DFT results

r2SCAN+rVV10 predicts that the reaction Si-O + NH3 → Si-NH2 + H-O of one molecule with one Si-O bond in amorphous SiO2 (at one 1.65 Å bond picked for a low transition state and for a low product, with the attacked Si bonded to 4 O, and the leaving O to 2 Si at an angle of 157° to the bond) (remark: this method missed its lab check on reaction energies; a learned potential made the glass) has a reaction energy relative to the gas-phase molecule and the pristine glass (negative = exothermic) of -0.32 eV. rev-vdW-DF2 predicts that atomic P adsorbed on Si-terminated C54-TiSi2(111) (remark: this method missed its lab check) has a formation energy ΔE_f with respect to gaseous PH₃ and H₂ of -0.83 eV. PBEsol + transition-state theory with r2SCAN vibrations gives Cu-Al divacancy in Cu3Al (Pmmn) (with the a axis shorter than b) (remark: the same calculation in r2SCAN missed its lab check on diffusion in compounds; its lowest form is 2 × Cu vacancy plus Cu on Al's site; a lower path may exist) a lg D of the migrating defect in the [001] direction (c axis), D in cm² s⁻¹, 300 °C of -11.8. harmonic transition-state theory on rev-vdW-DF2 predicts that the surface reaction N₂H₄(ads) + Cl(ads) → NH₂NH(ads) + HCl(ads) on Mo(111) (remark: this method missed its lab check on barriers; freeing the products takes more than this barrier; a reactant or product has no intact minimum) has a base-10 logarithm of the per-site forward rate constant in s⁻¹ at 200 °C and unit coverages of 0.3, a base-10 logarithm of the per-site forward rate constant in s⁻¹ at 300 °C and unit coverages of 2.6 and a base-10 logarithm of the per-site forward rate constant in s⁻¹ at 400 °C and unit coverages of 4.2. LAK on r2SCAN geometries predicts that an O atom (bonded to 1 In, 1 Ga and 1 Zn at 1.81 to 2.13 Å) in amorphous InGaZnO4 of low density (5.24 g/cm³) (defect-free, quenched sample 2) (remark: such values missed their lab check; a learned potential made the glass) has a NQCC C_Q for ¹⁷O of 5.60 MHz. transition-state theory on HSE06-D3(BJ)//r2SCAN+rVV10 predicts that the reaction O-Hf(NEt2)3* + H2O → O-Hf(NEt2)2(OH)* + HNEt2 (co-reactant's ligand exchange; following O-H* + Hf(NEt2)4 → O-Hf(NEt2)3* + HNEt2; the grafted Hf is bonded to two O of the surface) on hydroxylated HfO₂ (monoclinic) (1̄11), 2.3 terminal + 2.3 bridging OH/nm^2 (1.31 nm² slab cell) (remark: r2SCAN+rVV10 missed its lab check on barriers; a higher saddle may lie on the way; the barrier may be largely the molecule's release from another site) has a log10(rate/s⁻¹) per free site from the gas at 1 Torr, 300 °C of -2.9, a log10(rate/s⁻¹) per free site from the gas at 1 Torr, 400 °C of -2.2, a log10 of the rate constant in s⁻¹ from the adsorbed state at 100 °C of -9.5, a log10 of the rate constant in s⁻¹ from the adsorbed state at 200 °C of -4.8, a log10 of the rate constant in s⁻¹ from the adsorbed state at 300 °C of -1.7 and a log10 of the rate constant in s⁻¹ from the adsorbed state at 400 °C of 0.4. PBEsol on r2SCAN geometries gives the recoil ejection of O from the surface of bare α-Al2O3(0001) (primary knock-on atom O, 0.14 Å deeper than the outermost atom, 3 O–Al bonds to the slab, directed along the normal toward vacuum, 1.37 nm² cell, 0 K) (remark: not checked against measurements) a vertical dissociation energy for removing a neutral oxygen atom at fixed geometry of 9.47 eV. HSE06 on r2SCAN geometries gives a Zn atom (bonded to 4 O; 2.73 Å from the defect) at interstitial H (charge +1; as a hydroxyl; nearest metals In at 2.5 Å, Zn at 2.7 Å, In at 2.8 Å, Ga at 2.9 Å and In at 3.1 Å) in non-crystalline In–Ga–Zn oxide with [In]:[Ga]:[Zn] = 2:1:2 (remark: such values missed their lab check; a learned potential made the glass) a ⁶⁷Zn C_Q of -24.1 MHz. r2SCAN+rVV10 gives Hf(OiPr)4 adsorbed on Ru(0001), with a full layer of H in fcc hollows (adsorbed as the whole molecule, 0.63 per square nanometre) a deformation energy of the surface of 0.02 eV, an E(adsorbate in adsorbed geometry) − E(relaxed free adsorbate) of 0.08 eV, an interaction energy between the deformed adsorbate and the deformed surface of -1.35 eV and an adsorption energy contribution from nonlocal vdW correlation of -1.05 eV. r2SCAN+rVV10//rev-vdW-DF2 predicts that V₇Al₄₅ intermetallic (C2/m, #12) has a formation enthalpy at 298 K including harmonic vibrational contributions of -0.161 eV per atom. optB88-vdW//r2SCAN+rVV10 predicts that the reaction N-H* + PH2(tBu) → N-PH2* + isobutane (PH2(tBu) = (tert-butyl)phosphine) on amorphous Si₂N₂O with surface coverages of 1.7 nm⁻² for NH₂, 3.4 nm⁻² for OH and 3.4 nm⁻² for NH (lateral cell area: 1.18 nm²) (remark: not checked against measurements; its edge-sharing tetrahedra may be unusually reactive; one patch of a glass that a learned potential made; the slab has a lower form) has a final-state energy with products adsorbed, relative to reactants at infinite separation of -0.51 eV, a reaction energy from the separated reactants to the separated products of -0.18 eV, an energy of the separated products relative to the separated reactants, with surface annealing of -0.31 eV and a product desorption energy of 0.33 eV. r2SCAN+rVV10 with HSE06 band edges gives an interstitial tantalum atom in trigonal Te (under the most favourable growth conditions for the dopant, Δμ_Ta = -1.47 eV relative to the elemental phase) (remark: an unsure finite-size correction; a lower state may be missing; not checked against measurements) a defect formation energy at the valence band maximum (q = +3) of 2.02 eV, a defect formation energy at the valence band maximum (q = +2) of 2.21 eV, a defect formation energy at the valence band maximum (q = +1) of 2.61 eV, a defect formation energy at the valence band maximum (q = 0) of 3.06 eV, a defect formation energy at the valence band maximum (q = -1) of 3.56 eV and an E_form (E_F at midgap) of 2.82 eV. r2SCAN+rVV10 gives polar orthorhombic (Pca21) Hf0.5Zr0.5O2 with Ti on 6.25% of the cation sites ((001) film at -3% biaxial strain, one quasi-random Hf15Zr15Ti2O64 cell) a mean Born effective charge on Ti atoms of 5.19 e, a mean Born effective charge on Hf atoms of 5.28 e, a mean Born effective charge on Zr atoms of 5.37 e and a mean Born effective charge on O atoms of -2.66 e. r2SCAN+rVV10 gives a full inhibitor layer of bis(dimethylamino)dimethylsilane (bound by SiMe2(NMe2)2 → SiC6H17N2* + ½ H2) on clean (111) facet of Cu (A = 1.48 nm², θ = 2.0 molecules nm⁻²) (remark: the full layer is unfavourable at 200 °C and 100 Pa; this layer may not form) a mean carbon-copper bond length to the surface of 2.16 Å, a mean nitrogen-copper bond length to the surface of 2.19 Å, an average total Bader charge of the largest chemisorbed fragment of a molecule of -0.29 e and a change in surface dipole moment per simulation cell from the uninhibited surface (positive when its positive end faces outward) of 1.64 e Å. r2SCAN-D4//PBE0-D3(BJ) gives the gas-phase reaction GeMe3(hmds) → GeMe3 + hmds (hmds: bis(trimethylsilyl)amido) (remark: not checked against measurements) a bond dissociation enthalpy (BDE) at 298 K of 348.4 kJ mol⁻¹. optB88-vdW//rev-vdW-DF2 predicts that the reaction dmap* → CH3N(CH3)CHCH(CH3)O* + H* on Ni/Si-terminated NiSi(111) (dmap: 1-dimethylamino-2-propoxide) (remark: the same calculation in rev-vdW-DF2 missed its lab check) has an energy barrier for the surface reaction from the adsorbed initial state of 1.44 eV. DFT-r2SCAN gives Li2Pd (P6/mmm) (remark: not checked against measurements; the lattice has imaginary phonons at 295 K in one or more functionals) a S_F, summed over both spins of 24.0 Å⁻², an average Fermi velocity of 9.57 ×10⁵ m/s and a DOS at E_F of 0.226 states/(eV atom). DFT-HSE06 gives an oxygen-site vacancy in monoclinic O₂Zr (P2₁/c, #14) (O site with Zr coordination number 4 and average bond distance 2.21 Å, supercell moment 1 μB for charge +1, 0 μB for charge 0, metastable atomic arrangement for charge +1) (remark: such values missed their lab check) a photoluminescence linewidth at 0 K for recombination of a conduction-band electron with the defect in charge state +1 of 0.49 eV. rev-vdW-DF2 gives the band of the symmetric N-H stretch of weakly hydrogen-bonded NH2 bonded to Al (4 modes per cell) at the reacting site after the step N-H* + MoO2Cl2 → N-MoO2Cl* + HCl on AlN(101̄0) with all Al on-top sites singly occupied by NH₂ and all N on-top sites by H (lateral cell size 0.9 nm²) (remark: the product may have lower forms) an average bond length for the stretching mode of 1.026 Å. optB88-vdW//rev-vdW-DF2 gives Ir(CH2CHCHCH2)Cp adsorbed on Ir(111) (remark: the same calculation in rev-vdW-DF2 missed its lab check) a formation energy (against Ir(CH2CHCHCH2)Cp(g)) of -1.06 eV and a formation energy, ΔE_form, using solid Ir, CH₄ gas and H₂ gas as references of 10.33 eV. PBE0-D3(BJ) gives the gas-phase reaction RuH2(CO)4 → RuH(CO)4 + H (remark: not checked against measurements) a bond dissociation enthalpy (BDE) at 298 K of 290.2 kJ mol⁻¹ and a reaction entropy ΔS_r (298 K, 1 bar) of 125 J/(mol K). dielectric-dependent range-separated hybrid r2SCAN predicts that an adatom of F on free-standing monolayer phosphorene has a lowest-energy charge state for a mid-gap Fermi level of 0.00 e, a highest stable charge state of 1 e and a minimum stable charge state of -1 e. DFT-r2SCAN predicts that antimony on a lattice site neighboring an interstitial hydrogen atom in diamond cubic Si (Fd3̄m, #227) (charge 0, C3v symmetry, local vibrational mode: the highest of 2, mainly a stretch of Si-H) has a harmonic wavenumber ν̃ of 1733 cm⁻¹, a harmonic vibrational frequency (64-site supercell, single k-point) of 1701 cm⁻¹, a harmonic vibrational frequency of the deuterated defect (H → D) of 1241 cm⁻¹ and an ω_harm (²⁸Si → ³⁰Si at one Si 1.56 Å from defect H) of 1732 cm⁻¹. HSE06 (relaxed in HSE06) predicts that oxygen vacancy in amorphous In–Ga–Zn–O (In:Ga:Zn = 5:1:3) (Fermi energy at E_C, chemical potential set by ½O₂) (remark: a learned potential made the glass; not checked against measurements) has a sample-to-sample σ of the lowest-site formation energy plus long-range migration barrier, q = +2 of 0.28 eV.